Computed values

Zr2Sn3S5Se5 [Cm], sheet, 2 layers; HSE06+D3(BJ); electron affinity: 5.80 eV
SiSbSe$_3$, sheet; DFT-PBEsol; electron affinity: 4.27 eV